DFT results

## ZrRhIr2 (P4/mmm, No. 123)
r²SCAN results
11 component of the elastic stiffness tensor in Voigt notation: 419 GPa
12 component of the elastic stiffness tensor in Voigt notation: 182 GPa
13 component of the elastic stiffness tensor in Voigt notation: 206 GPa
33 component of the elastic stiffness tensor in Voigt notation: 400 GPa
44 component of the elastic stiffness tensor in Voigt notation: 193 GPa
66 component of the elastic stiffness tensor in Voigt notation: 189 GPa

## Sr2CaZn (P4/mmm, No. 123)
r²SCAN results
11 component of the elastic stiffness tensor in Voigt notation: 39.4 GPa
12 component of the elastic stiffness tensor in Voigt notation: 6.8 GPa
13 component of the elastic stiffness tensor in Voigt notation: 11.8 GPa
33 component of the elastic stiffness tensor in Voigt notation: 31.1 GPa
44 component of the elastic stiffness tensor in Voigt notation: 13.4 GPa
66 component of the elastic stiffness tensor in Voigt notation: 10.9 GPa

## La2O2(O2) (C2/m, No. 12)
r²SCAN results
44 component of the elastic stiffness tensor in Voigt notation: 69.3 GPa
55 component of the elastic stiffness tensor in Voigt notation: 63.7 GPa
66 component of the elastic stiffness tensor in Voigt notation: 55.1 GPa
15 component of the elastic stiffness tensor in Voigt notation: 12.5 GPa
25 component of the elastic stiffness tensor in Voigt notation: -0.3 GPa
35 component of the elastic stiffness tensor in Voigt notation: 21.7 GPa

## Sr2Ni2Cu (R-3m, No. 166)
r2SCAN+rVV10 results
remark: elastically unstable
11 component of the elastic stiffness tensor in Voigt notation: 108 GPa
12 component of the elastic stiffness tensor in Voigt notation: 41.8 GPa
13 component of the elastic stiffness tensor in Voigt notation: 4.6 GPa
33 component of the elastic stiffness tensor in Voigt notation: 48.8 GPa
44 component of the elastic stiffness tensor in Voigt notation: -11.0 GPa
14 component of the elastic stiffness tensor in Voigt notation: -2.5 GPa